Q: What does r²SCAN give for vanadium replacing Zr in monoclinic zirconia (space group P21/c)?
A: The Bader charge of the V atom in charge state +1 is 2.34 e, the Bader charge of the V atom in charge state 0 is 2.18 e, the Bader charge of the V atom in charge state -1 is 1.95 e and the Bader charge of the V atom in charge state -2 is 1.59 e.

Task: estimate the RPBE//PBE0-D3(BJ) result for the gas-phase reaction Pt(CH3)2(cod) → Pt(cyclo[CH2CH2CHCHCH2CHCHCH])(CH3) + CH4 (cod: 1,5-cyclooctadiene) (remark: the same calculation in ωB97M-V missed its lab check on main-group barriers; a bond opens before this saddle, over an unknown barrier).
Answer: enthalpy barrier at 298 K for one step 202.0 kJ/mol

Q: What does transition-state theory on r2SCAN+rVV10 give for one He atom in amorphous silicon oxycarbide with 9% C and no H (modelled as Si42C10O64) (at one cell's bottleneck, in a ring of 7 Si and 7 O atoms, centred 2.3 Å from the nearest atom of the undisturbed glass, closest contact He to O 2.38 Å) (remark: not checked against measurements; the glass is a bond-switching model; uncertain by an order of magnitude or more; a real film may be far more permeable)?
A: The log₁₀[P/(mol m⁻¹ s⁻¹ Pa⁻¹)] (that cell, dilute gas, 25 °C) is -15.8, the log₁₀[P/(mol m⁻¹ s⁻¹ Pa⁻¹)] (that cell, dilute gas, 200 °C) is -14.8, the log₁₀[P/(mol m⁻¹ s⁻¹ Pa⁻¹)] (that cell, dilute gas, 400 °C) is -14.2 and the log₁₀[P/(mol m⁻¹ s⁻¹ Pa⁻¹)] (that cell, dilute gas, 900 °C) is -13.7.

Task: estimate the r²SCAN result for a free-standing 0.95 nm diameter [10-10] nanowire of Os (space group P63/mmc) (24 atoms per repeat) (remark: magnetic here, unlike the bulk, perhaps spuriously; functionals differ widely on its moments).
Answer: maximum magnetic moment per atomic site 0.49 μB, minimum local magnetic moment (negative if antiparallel to the largest) -0.01 μB and summed site magnetic moments Σm_i per 24-atom cell 2.58 μB

Task: estimate the r2SCAN ΔSCF result for an O atom (neighbours Ga at 1.82 Å (which has 4 O), Zn at 1.88 Å (3 O), In at 2.54 Å (4 O); 3.37 Å from the defect) at an O vacancy (charge 0; the missing O was bonded to 2 In and 1 Ga; nearest metals In at 1.5 Å, Ga at 1.9 Å, Zn at 3.0 Å, In at 3.1 Å and Ga at 3.4 Å) in low-density non-crystalline InGaZnO4 (mass density 4.75 g/cm³) (remark: not checked against measurements; a learned potential made the glass; includes a lasting rearrangement of the glass).
Answer: O 1s core-level binding energy shift relative to the O average in the defect-free film -0.52 eV

Task: estimate the harmonic transition-state theory on RPBE//rev-vdW-DF2 result for the reaction chain-C6* → 2 CCC* on Al/Rh-terminated RhAl(110) (chain-C6: a chain of bare carbon atoms) (remark: a much lower path may exist).
Answer: base-10 logarithm of the forward reaction rate constant in s⁻¹ at 200 °C -13.2, base-10 logarithm of the forward reaction rate constant in s⁻¹ at 300 °C -8.9, base-10 logarithm of the forward reaction rate constant in s⁻¹ at 400 °C -5.8 and log10 of the reverse reaction rate per site in s⁻¹ at unit coverages and 300 °C 8.7

Task: estimate the r2SCAN+rVV10 + harmonic transition-state theory on rescaled rev-vdW-DF2 geometries and vibrations result for inward transport of atomic silicon at the Al3Ta (110) facet terminated by aluminum (1.4 Si atoms/nm², from its most stable site on the surface to that 2.15 to 5 Å deep) (remark: not checked against measurements; metastable, as a structure with a displaced host atom lies lower; a lower minimum on the outer side makes the barrier from there higher; the saddle leads to a state with a displaced host atom).
Answer: base-10 logarithm of the rate constant in s⁻¹ at 200 °C -22.7, base-10 logarithm of the rate constant in s⁻¹ at 300 °C -16.7 and base-10 logarithm of the rate constant in s⁻¹ at 400 °C -12.5

Q: What does HSE06 give for Ga_Sn in rutile tin dioxide (charge 0, spin 1/2, about C2v symmetry, nucleus: Sn with 6 O at 2.05 to 2.09 Å, 4.84 Å from the atom with the most spin, mean of 4 alike)?
A: The atomic spin population (Voronoi partitioning) is 0.000 electrons.

Task: estimate the r2SCAN with HSE06 band edges result for Au_Hf in HZO (HfZrO4) (space group P-1) (ordered structure, atoms exchanged with the bulk elements) (remark: not checked against measurements).
Answer: defect formation energy at mid-gap 11.68 eV and favored charge state for the Fermi level at the gap center -1 e

Task: estimate the r2SCAN + Boltzmann transport with a constant mean free path result for LiIr (space group P-6m2) (r2SCAN-relaxed structure) (remark: this method missed its lab check; so anisotropic that a polycrystal's value can lie far from the mean; numerically unsure, as it hardly conducts in one direction).
Answer: ordinary RH (B ∥ a, B → 0, 295 K) 1.41 ×10⁻¹⁰ m³/C, low-field ordinary Hall coefficient RH at 295 K for B ∥ c 1.15 ×10⁻¹⁰ m³/C and low-field ordinary Hall constant at 295 K, averaged over field directions (positive if hole-like) 1.32 ×10⁻¹⁰ m³/C

Task: estimate the LAK on r2SCAN geometries result for a Zn atom (bonded to 4 O; 2.68 Å from the defect) at interstitial H (charge +1; as a hydroxyl; nearest metals Ga at 2.5 Å, In at 2.6 Å, Zn at 2.7 Å, Ga at 2.9 Å and Ga at 3.3 Å) in amorphous In-Ga-Zn oxide (In:Ga:Zn = 1:3:2) (remark: such values missed their lab check; a learned potential made the glass; the sign means little, as η is near 1).
Answer: ⁶⁷Zn quadrupolar coupling constant C_Q 25.1 MHz

Q: What does ωB97M-V/SMD//B3LYP-D4 give for the reaction of OH⁻ with Si(OSiH3)(GeH3)2-GeH3 in water, breaking the Si–Ge bond (cluster model of native-oxide-covered SiGe) (extra explicit waters: 3, etchant: 1 M, mechanism: associative) (remark: this method missed its lab check)?
A: The E_elec(RC) rel. to isolated reactants is -28.9 kJ/mol, the TS1 electronic energy relative to infinitely separated reactants (Si-O bond forming, H transferring) is -27.7 kJ/mol, the electronic energy of INT1 (adduct) relative to the isolated reactants is -75.0 kJ/mol, the electronic energy of TS2 (Si-Ge bond cleavage) relative to the separated reactants is -70.6 kJ/mol, the Eel(INT2, bond cleaved, new group on the center) − Eel(separated reactants) is -83.4 kJ/mol and the TS3 electronic energy (H transfer, vs. free reactants) is -60.7 kJ/mol.